Simulation summary

1. the gas-phase protolysis SiCl(CH3)3 + CH3C(O)OH → SiCl(CH3)2(OC(CH3)(O)) + CH4: r2SCAN-D4//ωB97X-D3(BJ) (remark: the same calculation in ωB97M-V missed its lab check on activation energies) activation enthalpy at 298 K relative to the separated reactants on the singlet surface 127.0 kJ/mol
2. gas-phase reaction of Ir(cod)Cp with CH₃OH giving Ir(CH₃O)(cod) and cyclopentadiene, cod: 1,5-cyclooctadiene: ωB97M-V//ωB97X-D3(BJ) (remark: this method missed its lab check on activation energies; the saddle lies below the separated products) activation enthalpy at 298 K relative to the separated reactants on the singlet surface 116.0 kJ/mol
3. the gas-phase ligand exchange Pt(CH3)3Cp + AlCl3 → Pt(CH3)2CpCl + Al(CH3)Cl2: PBE0-D3(BJ)//ωB97X-D3(BJ) (remark: not checked against measurements; a lower saddle may exist) activation enthalpy at 298 K relative to the separated reactants on the singlet surface 68.1 kJ/mol
4. bimolecular oxidative-addition reaction between Pt(CH₃)₂(CO)(g) and CH₃OH(g) producing PtH(CH₃O)(CH₃)₂(CO)(g): PBE0-D3(BJ)//ωB97X-D3(BJ) (remark: the same calculation in ωB97M-V missed its lab check on activation energies) activation enthalpy at 298 K relative to the separated reactants on the singlet surface 102.2 kJ/mol
5. gas-phase oxygen transfer WCp2 + N2O → WOCp2 + N2: PW6B95-D3(BJ)//ωB97X-D3(BJ) (remark: the same calculation in ωB97M-V missed its lab check on activation energies; spin-contaminated; strong spin-orbit coupling is left out; a far lower saddle may exist) activation enthalpy at 298 K relative to the separated reactants on the singlet surface 36.4 kJ/mol
6. TaH₂F₃ + SiH₄ → TaH₃F₂ + SiH₃F (gas-phase ligand exchange): r2SCAN-D4//ωB97X-D3(BJ) (remark: not checked against measurements) activation enthalpy at 298 K relative to the separated reactants on the singlet surface 58.5 kJ/mol
7. addition Mo((CH₃)₃CN)2(N(CH₃)₂)2(g) + CH₃OH(g) → Mo((CH₃)₃CNH)((CH₃)₃CN)(N(CH₃)₂)2(CH₃O)(g): ωB97M-V//ωB97X-D3(BJ) (remark: not checked against measurements) activation enthalpy at 298 K relative to the separated reactants on the singlet surface 42.0 kJ/mol